Relaxed structures from a DFT study of these cases:
- a 2-atom Pd cluster on Ti(0001)
- a single Pd adatom on Ti(0001)
- a 3-atom Pd cluster on Ti(0001)
- a 4-atom Pd cluster on Ti(0001)
- a 5-atom Pd cluster on Ti(0001)
- a 6-atom Pd cluster on Ti(0001)

They can include metastable forms and reference structures, such as a clean host or a free molecule. Learned potentials proposed many of the starting structures, and made any amorphous part.

A slab (PdTi64, net moment 14.2 μB), relaxed in PBEsol with the first 32 atoms held:
65
Lattice="11.6044 0 0 5.8022 10.0497 0 0 0 25.1666" pbc="T T F"
Ti 0 0 1.982
Ti 2.901 0 1.982
Ti 5.802 0 1.982
Ti 8.703 0 1.982
Ti 1.45 2.512 1.982
Ti 4.352 2.512 1.982
Ti 7.253 2.512 1.982
Ti 10.154 2.512 1.982
Ti 2.901 5.025 1.982
Ti 5.802 5.025 1.982
Ti 8.703 5.025 1.982
Ti 11.604 5.025 1.982
Ti 4.352 7.537 1.982
Ti 7.253 7.537 1.982
Ti 10.154 7.537 1.982
Ti 13.055 7.537 1.982
Ti 2.901 1.675 4.273
Ti 5.802 1.675 4.273
Ti 8.703 1.675 4.273
Ti 11.604 1.675 4.273
Ti 4.352 4.187 4.273
Ti 7.253 4.187 4.273
Ti 10.154 4.187 4.273
Ti 13.055 4.187 4.273
Ti 5.802 6.7 4.273
Ti 8.703 6.7 4.273
Ti 11.604 6.7 4.273
Ti 14.506 6.7 4.273
Ti 7.253 9.212 4.273
Ti 10.154 9.212 4.273
Ti 13.055 9.212 4.273
Ti 15.956 9.212 4.273
Ti 11.579 0.002 6.621
Ti 7.266 2.442 6.639
Ti 10.101 2.543 6.641
Ti 13.037 2.535 6.619
Ti 4.432 2.563 6.627
Ti 8.771 5.048 6.639
Ti 5.75 5.056 6.633
Ti 7.249 7.448 6.629
Ti 13.059 7.534 6.636
Ti 8.717 10.038 6.614
Ti 2.888 4.98 6.691
Ti 11.63 5.007 6.686
Ti 4.382 7.57 6.69
Ti 10.132 7.587 6.692
Ti 11.547 10.046 6.694
Ti 14.535 10.039 6.685
Ti 2.938 1.7 8.725
Ti 7.258 4.185 8.697
Ti 7.249 9.174 8.737
Ti 5.819 1.686 8.826
Ti 8.711 1.672 8.828
Ti 11.599 1.679 8.771
Ti 4.376 4.196 8.835
Ti 10.16 4.183 8.828
Ti 5.807 6.677 8.834
Ti 8.703 6.681 8.823
Ti 11.612 6.72 8.783
Ti 14.492 6.707 8.781
Ti 13.042 9.197 8.78
Ti 13.056 4.143 8.872
Ti 15.995 9.234 8.873
Ti 10.084 9.253 8.899
Pd 1.523 0.814 10.546

A slab (PdTi64, net moment 14.2 μB), relaxed in PBEsol with the first 32 atoms held:
65
Lattice="11.6044 0 0 5.8022 10.0497 0 0 0 25.1666" pbc="T T F"
Ti 0 0 1.982
Ti 2.901 0 1.982
Ti 5.802 0 1.982
Ti 8.703 0 1.982
Ti 1.45 2.512 1.982
Ti 4.352 2.512 1.982
Ti 7.253 2.512 1.982
Ti 10.154 2.512 1.982
Ti 2.901 5.025 1.982
Ti 5.802 5.025 1.982
Ti 8.703 5.025 1.982
Ti 11.604 5.025 1.982
Ti 4.352 7.537 1.982
Ti 7.253 7.537 1.982
Ti 10.154 7.537 1.982
Ti 13.055 7.537 1.982
Ti 2.901 1.675 4.273
Ti 5.802 1.675 4.273
Ti 8.703 1.675 4.273
Ti 11.604 1.675 4.273
Ti 4.352 4.187 4.273
Ti 7.253 4.187 4.273
Ti 10.154 4.187 4.273
Ti 13.055 4.187 4.273
Ti 5.802 6.7 4.273
Ti 8.703 6.7 4.273
Ti 11.604 6.7 4.273
Ti 14.506 6.7 4.273
Ti 7.253 9.212 4.273
Ti 10.154 9.212 4.273
Ti 13.055 9.212 4.273
Ti 15.956 9.212 4.273
Ti 5.819 0.02 6.62
Ti 8.757 0.031 6.64
Ti 2.824 0.051 6.629
Ti 1.505 2.545 6.633
Ti 10.089 2.537 6.637
Ti 11.61 4.934 6.63
Ti 5.802 5.025 6.635
Ti 10.135 7.526 6.612
Ti 13.08 7.541 6.62
Ti 5.79 9.982 6.636
Ti 4.365 2.467 6.689
Ti 7.231 2.494 6.684
Ti 8.725 5.075 6.695
Ti 14.474 5.059 6.689
Ti 7.308 7.533 6.696
Ti 15.928 7.53 6.685
Ti 11.602 1.673 8.697
Ti 11.605 6.659 8.73
Ti 10.119 9.235 8.73
Ti 2.877 1.684 8.835
Ti 8.7 1.674 8.825
Ti 4.364 4.195 8.775
Ti 7.243 4.204 8.784
Ti 10.156 4.17 8.825
Ti 13.051 4.164 8.836
Ti 5.811 6.684 8.783
Ti 7.237 9.225 8.825
Ti 13.06 9.216 8.776
Ti 15.953 9.211 8.827
Ti 5.802 1.628 8.87
Ti 8.773 6.74 8.901
Ti 14.466 6.724 8.87
Pd 11.532 8.334 10.548

A slab (PdTi64, net moment 2.1 μB), relaxed in r2SCAN+rVV10 with the first 32 atoms held:
65
Lattice="11.712 0 0 5.856 10.1429 0 0 0 25.4" pbc="T T F"
Ti 0 0 2
Ti 2.928 0 2
Ti 5.856 0 2
Ti 8.784 0 2
Ti 1.464 2.535 2
Ti 4.392 2.535 2
Ti 7.32 2.535 2
Ti 10.248 2.535 2
Ti 2.928 5.072 2
Ti 5.856 5.072 2
Ti 8.784 5.072 2
Ti 11.712 5.072 2
Ti 4.392 7.607 2
Ti 7.32 7.607 2
Ti 10.248 7.607 2
Ti 13.176 7.607 2
Ti 2.928 1.691 4.313
Ti 5.856 1.691 4.313
Ti 8.784 1.691 4.313
Ti 11.712 1.691 4.313
Ti 4.392 4.226 4.313
Ti 7.32 4.226 4.313
Ti 10.248 4.226 4.313
Ti 13.176 4.226 4.313
Ti 5.856 6.762 4.313
Ti 8.784 6.762 4.313
Ti 11.712 6.762 4.313
Ti 14.64 6.762 4.313
Ti 7.32 9.297 4.313
Ti 10.248 9.297 4.313
Ti 13.176 9.297 4.313
Ti 16.104 9.297 4.313
Ti 2.904 0.013 6.763
Ti 5.854 -0.001 6.751
Ti 8.808 0.014 6.76
Ti 1.476 2.542 6.782
Ti 4.396 2.528 6.788
Ti 7.317 2.524 6.787
Ti 10.237 2.542 6.784
Ti 11.712 5.044 6.763
Ti 5.856 5.072 6.766
Ti 8.791 5.079 6.786
Ti 14.636 5.079 6.788
Ti 7.33 7.609 6.787
Ti 10.251 7.609 6.75
Ti 13.174 7.606 6.751
Ti 16.093 7.61 6.788
Ti 5.856 10.13 6.784
Ti 11.712 6.748 8.944
Ti 10.235 9.305 8.944
Ti 13.191 9.306 8.94
Ti 2.929 1.684 8.984
Ti 5.856 1.662 8.999
Ti 8.786 1.681 8.984
Ti 11.714 1.692 8.97
Ti 4.39 4.225 8.969
Ti 7.324 4.223 8.967
Ti 10.254 4.229 8.985
Ti 13.171 4.23 8.984
Ti 5.856 6.766 8.967
Ti 8.807 6.775 8.996
Ti 14.615 6.776 8.999
Ti 7.325 9.302 8.985
Ti 16.097 9.304 8.984
Pd 11.716 8.456 10.774

A slab (PdTi64, net moment 6.5 μB), relaxed in RPBE with the first 32 atoms held:
65
Lattice="11.8676 0 0 5.9338 10.2777 0 0 0 25.7376" pbc="T T F"
Ti 0 0 2.027
Ti 2.967 0 2.027
Ti 5.934 0 2.027
Ti 8.9 0 2.027
Ti 1.483 2.569 2.027
Ti 4.451 2.569 2.027
Ti 7.418 2.569 2.027
Ti 10.384 2.569 2.027
Ti 2.967 5.139 2.027
Ti 5.934 5.139 2.027
Ti 8.9 5.139 2.027
Ti 11.867 5.139 2.027
Ti 4.451 7.708 2.027
Ti 7.418 7.708 2.027
Ti 10.384 7.708 2.027
Ti 13.351 7.708 2.027
Ti 2.967 1.713 4.37
Ti 5.934 1.713 4.37
Ti 8.9 1.713 4.37
Ti 11.867 1.713 4.37
Ti 4.451 4.282 4.37
Ti 7.418 4.282 4.37
Ti 10.384 4.282 4.37
Ti 13.351 4.282 4.37
Ti 5.934 6.852 4.37
Ti 8.9 6.852 4.37
Ti 11.867 6.852 4.37
Ti 14.835 6.852 4.37
Ti 7.418 9.421 4.37
Ti 10.384 9.421 4.37
Ti 13.351 9.421 4.37
Ti 16.318 9.421 4.37
Ti 2.934 0.019 6.796
Ti 5.931 0.01 6.793
Ti 8.935 0.019 6.794
Ti 7.405 2.549 6.842
Ti 1.507 2.583 6.827
Ti 4.465 2.555 6.841
Ti 10.361 2.583 6.827
Ti 5.933 5.138 6.814
Ti 11.868 5.102 6.797
Ti 8.909 5.157 6.839
Ti 14.83 5.158 6.841
Ti 7.437 7.707 6.839
Ti 10.375 7.702 6.795
Ti 13.357 7.7 6.793
Ti 16.295 7.709 6.842
Ti 5.934 10.251 6.827
Ti 2.967 1.706 9.029
Ti 8.904 1.704 9.026
Ti 11.87 1.715 9.002
Ti 4.46 4.288 9.016
Ti 7.408 4.286 9.013
Ti 10.391 4.288 9.032
Ti 13.345 4.287 9.03
Ti 5.933 6.842 9.013
Ti 11.868 6.836 9.002
Ti 7.425 9.425 9.031
Ti 10.37 9.43 9
Ti 13.367 9.43 8.997
Ti 16.312 9.429 9.027
Ti 5.933 1.667 9.065
Ti 8.935 6.872 9.061
Ti 14.795 6.874 9.063
Pd 11.871 8.568 10.866

A slab (Pd2Ti64, net moment 13.4 μB), relaxed in PBEsol with the first 32 atoms held:
66
Lattice="11.6044 0 0 5.8022 10.0497 0 0 0 25.1666" pbc="T T F"
Ti 0 0 1.982
Ti 2.901 0 1.982
Ti 5.802 0 1.982
Ti 8.703 0 1.982
Ti 1.45 2.512 1.982
Ti 4.352 2.512 1.982
Ti 7.253 2.512 1.982
Ti 10.154 2.512 1.982
Ti 2.901 5.025 1.982
Ti 5.802 5.025 1.982
Ti 8.703 5.025 1.982
Ti 11.604 5.025 1.982
Ti 4.352 7.537 1.982
Ti 7.253 7.537 1.982
Ti 10.154 7.537 1.982
Ti 13.055 7.537 1.982
Ti 2.901 1.675 4.273
Ti 5.802 1.675 4.273
Ti 8.703 1.675 4.273
Ti 11.604 1.675 4.273
Ti 4.352 4.187 4.273
Ti 7.253 4.187 4.273
Ti 10.154 4.187 4.273
Ti 13.055 4.187 4.273
Ti 5.802 6.7 4.273
Ti 8.703 6.7 4.273
Ti 11.604 6.7 4.273
Ti 14.506 6.7 4.273
Ti 7.253 9.212 4.273
Ti 10.154 9.212 4.273
Ti 13.055 9.212 4.273
Ti 15.956 9.212 4.273
Ti 4.405 2.5 6.621
Ti 7.202 2.501 6.623
Ti 1.497 2.552 6.605
Ti 10.101 2.55 6.606
Ti 5.804 5.063 6.624
Ti 5.805 10.029 6.593
Ti 8.699 10.035 6.645
Ti 14.503 10.048 6.643
Ti 5.798 -0.001 6.737
Ti 8.771 5.027 6.662
Ti 11.606 4.965 6.719
Ti 14.432 5.021 6.664
Ti 4.369 7.467 6.654
Ti 7.227 7.479 6.664
Ti 10.131 7.58 6.672
Ti 13.082 7.584 6.673
Ti 11.599 1.694 8.729
Ti 4.351 4.204 8.741
Ti 7.252 4.204 8.744
Ti 2.934 1.694 8.774
Ti 8.669 1.694 8.784
Ti 8.723 6.689 8.814
Ti 11.605 6.721 8.77
Ti 14.481 6.68 8.816
Ti 7.232 9.191 8.802
Ti 15.967 9.179 8.781
Ti 5.802 1.708 8.853
Ti 10.136 4.14 8.885
Ti 13.069 4.13 8.894
Ti 5.798 6.663 8.861
Ti 10.109 9.228 8.881
Ti 13.097 9.231 8.881
Pd 1.45 0.839 10.591
Pd 10.157 0.797 10.586

A slab (Pd2Ti64, net moment 13.4 μB), relaxed in PBEsol with the first 32 atoms held:
66
Lattice="11.6044 0 0 5.8022 10.0497 0 0 0 25.1666" pbc="T T F"
Ti 0 0 1.982
Ti 2.901 0 1.982
Ti 5.802 0 1.982
Ti 8.703 0 1.982
Ti 1.45 2.512 1.982
Ti 4.352 2.512 1.982
Ti 7.253 2.512 1.982
Ti 10.154 2.512 1.982
Ti 2.901 5.025 1.982
Ti 5.802 5.025 1.982
Ti 8.703 5.025 1.982
Ti 11.604 5.025 1.982
Ti 4.352 7.537 1.982
Ti 7.253 7.537 1.982
Ti 10.154 7.537 1.982
Ti 13.055 7.537 1.982
Ti 2.901 1.675 4.273
Ti 5.802 1.675 4.273
Ti 8.703 1.675 4.273
Ti 11.604 1.675 4.273
Ti 4.352 4.187 4.273
Ti 7.253 4.187 4.273
Ti 10.154 4.187 4.273
Ti 13.055 4.187 4.273
Ti 5.802 6.7 4.273
Ti 8.703 6.7 4.273
Ti 11.604 6.7 4.273
Ti 14.506 6.7 4.273
Ti 7.253 9.212 4.273
Ti 10.154 9.212 4.273
Ti 13.055 9.212 4.273
Ti 15.956 9.212 4.273
Ti 2.961 0.015 6.605
Ti 11.595 0.026 6.592
Ti 8.631 0.05 6.648
Ti 7.294 2.509 6.626
Ti 13.02 2.517 6.648
Ti 4.367 2.575 6.619
Ti 5.774 4.992 6.628
Ti 4.366 7.524 6.64
Ti 7.254 7.466 6.606
Ti 10.108 2.5 6.669
Ti 2.896 5.017 6.734
Ti 11.629 4.999 6.67
Ti 8.743 5.069 6.662
Ti 13.12 7.543 6.68
Ti 10.111 7.58 6.719
Ti 11.561 9.989 6.665
Ti 5.816 1.67 8.735
Ti 7.263 9.188 8.724
Ti 11.586 1.649 8.832
Ti 2.934 1.699 8.76
Ti 7.268 4.183 8.754
Ti 10.166 4.194 8.808
Ti 5.805 6.663 8.803
Ti 11.624 6.693 8.773
Ti 13.012 9.205 8.824
Ti 15.919 9.237 8.756
Ti 8.667 1.683 8.858
Ti 13.042 4.146 8.877
Ti 4.382 4.178 8.855
Ti 8.666 6.7 8.868
Ti 14.551 6.725 8.881
Ti 10.102 9.263 8.908
Pd 1.511 0.805 10.598
Pd 5.735 8.436 10.579

A slab (Pd2Ti64, net moment 5 μB), relaxed in r2SCAN+rVV10 with the first 32 atoms held:
66
Lattice="11.712 0 0 5.856 10.1429 0 0 0 25.4" pbc="T T F"
Ti 0 0 2
Ti 2.928 0 2
Ti 5.856 0 2
Ti 8.784 0 2
Ti 1.464 2.535 2
Ti 4.392 2.535 2
Ti 7.32 2.535 2
Ti 10.248 2.535 2
Ti 2.928 5.072 2
Ti 5.856 5.072 2
Ti 8.784 5.072 2
Ti 11.712 5.072 2
Ti 4.392 7.607 2
Ti 7.32 7.607 2
Ti 10.248 7.607 2
Ti 13.176 7.607 2
Ti 2.928 1.691 4.313
Ti 5.856 1.691 4.313
Ti 8.784 1.691 4.313
Ti 11.712 1.691 4.313
Ti 4.392 4.226 4.313
Ti 7.32 4.226 4.313
Ti 10.248 4.226 4.313
Ti 13.176 4.226 4.313
Ti 5.856 6.762 4.313
Ti 8.784 6.762 4.313
Ti 11.712 6.762 4.313
Ti 14.64 6.762 4.313
Ti 7.32 9.297 4.313
Ti 10.248 9.297 4.313
Ti 13.176 9.297 4.313
Ti 16.104 9.297 4.313
Ti 1.506 2.527 6.728
Ti 10.209 2.527 6.726
Ti 5.86 10.088 6.717
Ti 4.416 2.518 6.755
Ti 7.298 2.518 6.756
Ti 11.714 5.012 6.798
Ti 5.86 5.056 6.782
Ti 8.811 5.052 6.793
Ti 14.615 5.053 6.795
Ti 4.388 7.568 6.775
Ti 7.327 7.571 6.776
Ti 10.245 7.602 6.779
Ti 13.183 7.602 6.777
Ti 8.776 10.119 6.768
Ti 11.713 10.118 6.803
Ti 14.653 10.119 6.768
Ti 11.713 1.68 8.865
Ti 2.957 1.69 8.956
Ti 5.857 1.693 8.967
Ti 8.759 1.69 8.955
Ti 4.388 4.205 8.966
Ti 7.329 4.205 8.968
Ti 10.253 4.156 9.017
Ti 13.174 4.155 9.021
Ti 8.785 6.745 8.976
Ti 11.715 6.73 8.952
Ti 14.64 6.745 8.977
Ti 5.858 6.751 8.98
Ti 7.302 9.286 8.973
Ti 10.216 9.297 9.006
Ti 13.211 9.297 9.005
Ti 16.126 9.285 8.971
Pd 1.431 0.867 10.774
Pd 10.282 0.861 10.773

A slab (Pd2Ti64, net moment 8.2 μB), relaxed in RPBE with the first 32 atoms held:
66
Lattice="11.8676 0 0 5.9338 10.2777 0 0 0 25.7376" pbc="T T F"
Ti 0 0 2.027
Ti 2.967 0 2.027
Ti 5.934 0 2.027
Ti 8.9 0 2.027
Ti 1.483 2.569 2.027
Ti 4.451 2.569 2.027
Ti 7.418 2.569 2.027
Ti 10.384 2.569 2.027
Ti 2.967 5.139 2.027
Ti 5.934 5.139 2.027
Ti 8.9 5.139 2.027
Ti 11.867 5.139 2.027
Ti 4.451 7.708 2.027
Ti 7.418 7.708 2.027
Ti 10.384 7.708 2.027
Ti 13.351 7.708 2.027
Ti 2.967 1.713 4.37
Ti 5.934 1.713 4.37
Ti 8.9 1.713 4.37
Ti 11.867 1.713 4.37
Ti 4.451 4.282 4.37
Ti 7.418 4.282 4.37
Ti 10.384 4.282 4.37
Ti 13.351 4.282 4.37
Ti 5.934 6.852 4.37
Ti 8.9 6.852 4.37
Ti 11.867 6.852 4.37
Ti 14.835 6.852 4.37
Ti 7.418 9.421 4.37
Ti 10.384 9.421 4.37
Ti 13.351 9.421 4.37
Ti 16.318 9.421 4.37
Ti 4.464 2.569 6.789
Ti 7.378 2.562 6.797
Ti 10.348 2.584 6.787
Ti 13.353 2.588 6.779
Ti 8.926 5.132 6.836
Ti 14.789 5.131 6.84
Ti 5.917 5.15 6.822
Ti 4.453 7.661 6.81
Ti 7.393 7.666 6.812
Ti 10.346 7.735 6.837
Ti 13.368 7.74 6.836
Ti 8.89 10.273 6.812
Ti 14.815 10.275 6.812
Ti 17.79 10.265 6.766
Ti 11.853 5.116 6.858
Ti 11.857 10.254 6.876
Ti 2.97 1.731 9.004
Ti 5.917 1.731 9.025
Ti 8.87 1.728 9.013
Ti 11.854 1.706 8.997
Ti 4.438 4.278 9.003
Ti 7.405 4.28 8.999
Ti 5.921 6.832 9.045
Ti 8.892 6.849 9.027
Ti 14.819 6.849 9.028
Ti 11.858 6.882 8.997
Ti 7.388 9.396 9.01
Ti 16.32 9.393 9.001
Ti 10.367 4.238 9.062
Ti 13.34 4.236 9.06
Ti 10.327 9.431 9.082
Ti 13.384 9.433 9.086
Pd 1.511 0.801 10.886
Pd 10.334 0.781 10.885

A slab (Pd3Ti64, net moment 12.5 μB), relaxed in PBEsol with the first 32 atoms held:
67
Lattice="11.6044 0 0 5.8022 10.0497 0 0 0 25.1666" pbc="T T F"
Ti 0 0 1.982
Ti 2.901 0 1.982
Ti 5.802 0 1.982
Ti 8.703 0 1.982
Ti 1.45 2.512 1.982
Ti 4.352 2.512 1.982
Ti 7.253 2.512 1.982
Ti 10.154 2.512 1.982
Ti 2.901 5.025 1.982
Ti 5.802 5.025 1.982
Ti 8.703 5.025 1.982
Ti 11.604 5.025 1.982
Ti 4.352 7.537 1.982
Ti 7.253 7.537 1.982
Ti 10.154 7.537 1.982
Ti 13.055 7.537 1.982
Ti 2.901 1.675 4.273
Ti 5.802 1.675 4.273
Ti 8.703 1.675 4.273
Ti 11.604 1.675 4.273
Ti 4.352 4.187 4.273
Ti 7.253 4.187 4.273
Ti 10.154 4.187 4.273
Ti 13.055 4.187 4.273
Ti 5.802 6.7 4.273
Ti 8.703 6.7 4.273
Ti 11.604 6.7 4.273
Ti 14.506 6.7 4.273
Ti 7.253 9.212 4.273
Ti 10.154 9.212 4.273
Ti 13.055 9.212 4.273
Ti 15.956 9.212 4.273
Ti 1.519 2.479 6.583
Ti 7.191 2.558 6.631
Ti 10.148 2.568 6.618
Ti 5.833 5.025 6.648
Ti 11.56 5.006 6.618
Ti 2.939 5.086 6.596
Ti 4.377 7.527 6.638
Ti 7.272 7.519 6.648
Ti 10.089 7.576 6.631
Ti 5.772 9.991 6.596
Ti 2.902 0.07 6.689
Ti 4.297 2.479 6.69
Ti 8.729 5.019 6.72
Ti 13.087 7.551 6.668
Ti 11.691 10.007 6.726
Ti 14.514 10.021 6.667
Ti 11.629 1.632 8.721
Ti 13.107 4.19 8.723
Ti 5.786 1.673 8.811
Ti 8.66 1.696 8.754
Ti 4.364 4.194 8.783
Ti 7.245 4.177 8.842
Ti 5.83 6.686 8.797
Ti 8.711 6.72 8.844
Ti 11.566 6.729 8.754
Ti 14.532 6.696 8.844
Ti 7.253 9.202 8.787
Ti 10.15 9.236 8.807
Ti 15.973 9.193 8.843
Ti 2.842 1.71 8.924
Ti 10.207 4.16 8.928
Ti 13.133 9.169 8.956
Pd 10.092 0.98 10.593
Pd 12.9 5.847 10.594
Pd 11.794 3.241 10.656

A slab (Pd3Ti64, net moment 12.3 μB), relaxed in PBEsol with the first 32 atoms held:
67
Lattice="11.6044 0 0 5.8022 10.0497 0 0 0 25.1666" pbc="T T F"
Ti 0 0 1.982
Ti 2.901 0 1.982
Ti 5.802 0 1.982
Ti 8.703 0 1.982
Ti 1.45 2.512 1.982
Ti 4.352 2.512 1.982
Ti 7.253 2.512 1.982
Ti 10.154 2.512 1.982
Ti 2.901 5.025 1.982
Ti 5.802 5.025 1.982
Ti 8.703 5.025 1.982
Ti 11.604 5.025 1.982
Ti 4.352 7.537 1.982
Ti 7.253 7.537 1.982
Ti 10.154 7.537 1.982
Ti 13.055 7.537 1.982
Ti 2.901 1.675 4.273
Ti 5.802 1.675 4.273
Ti 8.703 1.675 4.273
Ti 11.604 1.675 4.273
Ti 4.352 4.187 4.273
Ti 7.253 4.187 4.273
Ti 10.154 4.187 4.273
Ti 13.055 4.187 4.273
Ti 5.802 6.7 4.273
Ti 8.703 6.7 4.273
Ti 11.604 6.7 4.273
Ti 14.506 6.7 4.273
Ti 7.253 9.212 4.273
Ti 10.154 9.212 4.273
Ti 13.055 9.212 4.273
Ti 15.956 9.212 4.273
Ti 0.105 0.083 6.589
Ti 4.374 2.368 6.595
Ti 10.198 2.483 6.63
Ti 7.137 2.6 6.646
Ti 14.439 4.988 6.567
Ti 5.875 5.115 6.64
Ti 4.379 7.46 6.568
Ti 10.105 7.482 6.639
Ti 12.951 7.632 6.635
Ti 14.45 10.004 6.593
Ti 5.89 0.017 6.698
Ti 1.499 2.58 6.684
Ti 8.738 4.949 6.689
Ti 8.687 9.987 6.651
Ti 11.675 4.999 6.762
Ti 7.135 7.566 6.758
Ti 4.369 4.096 8.632
Ti 16.054 9.237 8.639
Ti 8.651 1.721 8.697
Ti 14.402 6.688 8.679
Ti 2.919 1.622 8.801
Ti 11.629 1.72 8.841
Ti 8.645 6.673 8.791
Ti 11.552 6.736 8.828
Ti 10.207 9.175 8.755
Ti 5.811 1.661 8.869
Ti 10.161 4.122 8.866
Ti 7.215 4.254 8.863
Ti 7.238 9.254 8.877
Ti 13.19 4.203 8.962
Ti 5.606 6.68 8.992
Ti 13.185 9.238 8.982
Pd 9.932 0.801 10.535
Pd 3.734 5.402 10.582
Pd 15.091 8.148 10.613

A slab (Pd3Ti64, net moment 7.4 μB), relaxed in r2SCAN+rVV10 with the first 32 atoms held:
67
Lattice="11.712 0 0 5.856 10.1429 0 0 0 25.4" pbc="T T F"
Ti 0 0 2
Ti 2.928 0 2
Ti 5.856 0 2
Ti 8.784 0 2
Ti 1.464 2.535 2
Ti 4.392 2.535 2
Ti 7.32 2.535 2
Ti 10.248 2.535 2
Ti 2.928 5.072 2
Ti 5.856 5.072 2
Ti 8.784 5.072 2
Ti 11.712 5.072 2
Ti 4.392 7.607 2
Ti 7.32 7.607 2
Ti 10.248 7.607 2
Ti 13.176 7.607 2
Ti 2.928 1.691 4.313
Ti 5.856 1.691 4.313
Ti 8.784 1.691 4.313
Ti 11.712 1.691 4.313
Ti 4.392 4.226 4.313
Ti 7.32 4.226 4.313
Ti 10.248 4.226 4.313
Ti 13.176 4.226 4.313
Ti 5.856 6.762 4.313
Ti 8.784 6.762 4.313
Ti 11.712 6.762 4.313
Ti 14.64 6.762 4.313
Ti 7.32 9.297 4.313
Ti 10.248 9.297 4.313
Ti 13.176 9.297 4.313
Ti 16.104 9.297 4.313
Ti 1.514 2.505 6.697
Ti 7.276 2.547 6.743
Ti 10.242 2.582 6.728
Ti 2.968 5.117 6.709
Ti 11.669 5.055 6.728
Ti 10.218 7.641 6.743
Ti 5.833 10.084 6.712
Ti 2.935 0.044 6.808
Ti 4.356 2.506 6.807
Ti 8.825 5.048 6.819
Ti 5.887 5.061 6.784
Ti 4.409 7.597 6.767
Ti 7.344 7.585 6.784
Ti 13.21 7.59 6.777
Ti 11.777 10.107 6.814
Ti 14.671 10.121 6.777
Ti 11.734 1.643 8.844
Ti 13.227 4.229 8.843
Ti 8.778 1.707 8.912
Ti 11.694 6.757 8.914
Ti 5.847 1.685 8.962
Ti 4.387 4.232 8.959
Ti 7.35 4.208 8.976
Ti 8.815 6.747 8.975
Ti 5.869 6.753 8.968
Ti 14.677 6.754 8.995
Ti 7.31 9.298 8.96
Ti 10.25 9.309 8.962
Ti 16.127 9.268 8.997
Ti 2.856 1.731 9.068
Ti 10.339 4.173 9.073
Ti 13.248 9.255 9.06
Pd 10.232 0.988 10.753
Pd 11.964 3.236 10.801
Pd 13.048 5.857 10.753

A slab (Pd3Ti64, net moment 10.3 μB), relaxed in RPBE with the first 32 atoms held:
67
Lattice="11.8676 0 0 5.9338 10.2777 0 0 0 25.7376" pbc="T T F"
Ti 0 0 2.027
Ti 2.967 0 2.027
Ti 5.934 0 2.027
Ti 8.9 0 2.027
Ti 1.483 2.569 2.027
Ti 4.451 2.569 2.027
Ti 7.418 2.569 2.027
Ti 10.384 2.569 2.027
Ti 2.967 5.139 2.027
Ti 5.934 5.139 2.027
Ti 8.9 5.139 2.027
Ti 11.867 5.139 2.027
Ti 4.451 7.708 2.027
Ti 7.418 7.708 2.027
Ti 10.384 7.708 2.027
Ti 13.351 7.708 2.027
Ti 2.967 1.713 4.37
Ti 5.934 1.713 4.37
Ti 8.9 1.713 4.37
Ti 11.867 1.713 4.37
Ti 4.451 4.282 4.37
Ti 7.418 4.282 4.37
Ti 10.384 4.282 4.37
Ti 13.351 4.282 4.37
Ti 5.934 6.852 4.37
Ti 8.9 6.852 4.37
Ti 11.867 6.852 4.37
Ti 14.835 6.852 4.37
Ti 7.418 9.421 4.37
Ti 10.384 9.421 4.37
Ti 13.351 9.421 4.37
Ti 16.318 9.421 4.37
Ti 1.534 2.545 6.783
Ti 7.409 2.589 6.796
Ti 10.415 2.575 6.796
Ti 3.002 5.141 6.786
Ti 5.969 5.123 6.826
Ti 8.923 5.13 6.832
Ti 11.884 5.11 6.795
Ti 4.494 7.686 6.79
Ti 7.453 7.703 6.83
Ti 10.368 7.709 6.793
Ti 13.395 7.721 6.834
Ti 14.847 10.248 6.837
Ti 5.958 10.252 6.785
Ti 2.999 0.023 6.859
Ti 4.451 2.534 6.857
Ti 11.954 10.23 6.867
Ti 5.978 1.686 9.016
Ti 8.901 1.718 9.002
Ti 11.903 1.681 9.009
Ti 4.471 4.283 9.018
Ti 7.443 4.265 9.031
Ti 13.401 4.274 9.013
Ti 5.969 6.838 9.011
Ti 8.932 6.846 9.03
Ti 14.886 6.83 9.032
Ti 11.867 6.855 8.996
Ti 7.428 9.414 9.027
Ti 10.43 9.401 9.014
Ti 16.366 9.393 9.026
Ti 2.951 1.727 9.083
Ti 10.42 4.267 9.072
Ti 13.43 9.379 9.154
Pd 10.312 0.882 10.896
Pd 11.891 3.415 10.947
Pd 13.283 6.053 10.897
